compound, space group, system, method, remark, result
SnInAg6, P4/mmm, -, LDA, doubtful, density of states within about 0.4 eV of the Fermi level 0.317 states/eV per atom
TaSi4C5, P3m1, -, PBE, -, density of states within about 0.4 eV of the Fermi level 0.213 states/eV per atom
VMo3S8, P-6m2, "substitutional Br impurity at the S site (Br_S) (site 2 of 4), 12.5% Br-doped", PBEsol, doubtful, density of states within about 0.4 eV of the Fermi level 0.098 states/eV per atom
Si4Ge3C, P-43m, "substitutional Al impurity at the Si site (Al_Si), 6.25% Al-doped", GFN1-xTB (tight binding), -, density of states within about 0.4 eV of the Fermi level 0.269 states/eV per atom
Nb2CN, R-3m, "Zr substituting for Nb, 1 in 14", LDA, -, density of states within about 0.4 eV of the Fermi level 0.332 states/eV per atom
TiP-type ZrAs, -, "substitutional P impurity at the As site (P_As) (site 1 of 2), 6.25% P-doped", LDA, -, density of states within about 0.4 eV of the Fermi level 0.313 states/eV per atom
CoWB, Pnma, -, PBE, -, density of states within about 0.4 eV of the Fermi level 0.429 states/eV per atom
ScZrHf2Si2Ge2, Pm, -, RPBE, -, density of states within about 0.4 eV of the Fermi level 0.385 states/eV per atom
WTaHf2C3, R3m, "substitutional Nb impurity at the Ta site (Nb_Ta), substituted fraction x = 1/4", r2SCAN, -, density of states within about 0.4 eV of the Fermi level 0.436 states/eV per atom
Zr2Hf4C3N3, Cm, "neutral Hf vacancy (V_Hf) (next to 3 C and 3 N), 24-site supercell", r2SCAN, -, density of states within about 0.4 eV of the Fermi level 0.137 states/eV per atom
Sn2CGe, P-4m2, "substitutional Al impurity at the Sn site (Al_Sn), substituted fraction x = 1/16", PBEsol, -, density of states within about 0.4 eV of the Fermi level 0.242 states/eV per atom
InBP2, R3m, -, PBE, -, density of states within about 0.4 eV of the Fermi level 0.083 states/eV per atom
Fe3Mo, P6_3/mmc, -, PBE, -, density of states within about 0.4 eV of the Fermi level 1.184 states/eV per atom; spin polarisation near the Fermi level -24.17 %; largest spin moment on one atom 0.501 μB
Ru3TiO8, Immm, -, PBE, -, density of states within about 0.4 eV of the Fermi level 0.636 states/eV per atom
Co, Fd-3m, "substitutional Rh (Rh_Co) (16-fold site), substituted fraction x = 1/24", PBEsol, -, density of states within about 0.4 eV of the Fermi level 1.221 states/eV per atom; spin polarisation near the Fermi level -65.39 %; net spin moment of the cell 40.24 μB; largest spin moment on one atom 1.787 μB
ordered InP0.25As0.25Sb0.5, Cm, biaxially strained by +3% in the ordered crystal's own (001) plane, r2SCAN, -, density of states within about 0.4 eV of the Fermi level 0.044 states/eV per atom